Task: estimate the r²SCAN+rVV10 result for PbHf2N3 in R-3m.
Answer: formation energy -1.44 eV per atom

Task: estimate the HSE06+D3 result for In7Zr2Se6Cl9 in P-6.
Answer: formation energy -1.21 eV per atom

Q: What does DFT-PBEsol give for ThB2C in No. 51?
A: The phonon-limited resistivity at 300 K along the best direction is 12.79 μΩ cm, the ratio of the highest to the lowest resistivity by direction is 1.46, the phonon-limited resistivity at 77 K by Ziman's formula is 1.14 μΩ cm, the rise of the phonon-limited resistivity with temperature at 300 K is 0.50 % per K, the Drude lifetime of the electrons at 300 K is 22.2 fs and the plasma energy in PBEsol is 3.74 eV.

Q: What does r²SCAN+rVV10 give for ZnC2N3 in No. 12 (remark: without LO-TO splitting)?
A: The highest zone-center phonon is 2299 cm⁻¹.

Q: What does an independent-particle absorption spectrum (r²SCAN, shifted to HSE06's gap) give for KMoSbO6 in No. 46?
A: The birefringence at 589 nm is 0.048, the refractive index at 589 nm is 2.01 and the calculated height of the onset of absorption above the band gap is 0.06 eV.

Task: estimate the DFT-HSE06 result for NaBa3SbO6 in No. 167.
Answer: volume 16.5 Å³ per atom

Task: estimate the r²SCAN+rVV10 result for Li2MgSe2 in No. 164.
Answer: volume 18.5 Å³ per atom

Task: estimate the DFT-HSE06 result for CuI in No. 164.
Answer: calculated least direct gap 2.89 eV
Measurements on CuI (zincblende, F-43m) find a band gap of 3.12 eV (direct, T up to about 10 K).

Q: What does DFT-r2SCAN give for PdCrO2 delafossite?
A: The magnetic moment is 0.00 μB per atom.

Task: estimate the r²SCAN+rVV10 result for ScZn9Sb2 in No. 150.
Answer: density 6.67 g/cm³, energy above competing phases 114 meV/atom, cohesive energy 2.16 eV/atom and states at Fermi level 0.28 per eV per atom

Task: estimate the r²SCAN, at 0 K, by one route result for Na4Cd3ZnF12 in R3.
Answer: spontaneous polarisation 28.6 μC/cm²

Q: What does DFT-r2SCAN give for BiPdTe in P213?
A: The width of the hyperbolic range of photon energy is 0.00 eV, the chroma C* is 6, the lightness L* is 79, the redness a* is 0.00, the yellowness b* is -6 and the least plasma energy over polarisations is 3.44 eV.

Q: What does r²SCAN+rVV10 give for InTe in No. 12?
A: The hole mass in the heaviest direction is 1.86 mₑ, the holes' distance to the next band at their edge is 0.24 eV, the electrons' least distance to the next band, among the states near their edge is 0.17 eV, the holes' least distance to the next band, among the states near their edge is 0.05 eV and the mean hole mass within the layers is 0.77 mₑ.
As measured, InTe (tetragonal, I4/mcm) has a hole mass of 0.26 m_e.

Task: estimate the DFT-PBEsol result for Sc3Mg in P63/mmc.
Answer: volume 23.3 Å³ per atom

Task: estimate the r²SCAN+D4 result for ScOI in No. 12.
Answer: lowest optical vibration at Γ 23 cm⁻¹ and highest vibration at Γ, with the longitudinal shift 616 cm⁻¹

Q: What does DFT-HSE06 give for zinc-blende GeC in F-43m?
A: The calculated least direct gap is 4.54 eV.

Task: estimate the DFT-r2SCAN result for RuZn3 in No. 221.
Answer: magnetic moment 0.00 μB per atom

Task: estimate the r²SCAN+D4 result for CdAs2 in No. 98.
Answer: quadrupole resonance frequency of ⁷⁵As 62.5 MHz

Q: What does DFT-r2SCAN give for CaZr2N3 in No. 71?
A: The formation energy is -1.80 eV per atom.

Q: What does r²SCAN+rVV10 give for LiSbS2 in No. 9?
A: The volume is 21.1 Å³ per atom.

Q: What does optB86b-vdW give for InAlAs2 in No. 160?
A: The density is 4.70 g/cm³ and the energy above competing phases is 27 meV/atom.

Q: What does DFT-HSE06 give for Ga2Se5 in No. 4?
A: The calculated least direct gap is 2.02 eV.

Task: estimate the at 0 K, r²SCAN result for LaTiNbO6 in No. 19.
Answer: largest clamped Pockels coefficient r 5.56 pm/V, clamped n³r in the best direction 65.4 pm/V and largest clamped n³r over the permittivity along the field 1.13 pm/V

Task: estimate the r²SCAN+rVV10 result for Rb2PtSe2 in No. 71.
Answer: formation energy -0.87 eV per atom

Task: estimate the DFT-HSE06 result for WMoTe3Se in No. 6.
Answer: volume 26.8 Å³ per atom

Task: estimate the r²SCAN+rVV10 result for K2Cu2SnTe4 in No. 42.
Answer: magnetic moment 0.00 μB per atom

Task: estimate the r²SCAN+rVV10 result for KBaPS4 in No. 62.
Answer: formation energy -1.40 eV per atom

Q: What does a learned potential, quasi-harmonic to first order, on a structure that the potential relaxed and DFT didn't give for Mg2ZrNi9B6 in No. 21?
A: The thermal expansion along c at 300 K by a learned potential is 9.6 10⁻⁶/K.

Q: What does r²SCAN+rVV10, for the best-conducting or the mean polarisation give for BaCuSb2 in P4/nmm?
A: The energy of the lowest plasmon for the best-conducting or the mean polarisation is 2.24 eV.

Q: What does optB86b-vdW give for Nb3C2Se2 in No. 166?
A: The formation energy is -0.75 eV per atom.

Task: estimate the r²SCAN+rVV10 result for ZnAl2Te in No. 123.
Answer: density 4.85 g/cm³, energy above competing phases 584 meV/atom, cohesive energy 2.60 eV/atom and states at Fermi level 0.42 per eV per atom

Task: estimate the DFT-r2SCAN result for RhCd2 in No. 139.
Answer: volume 17.8 Å³ per atom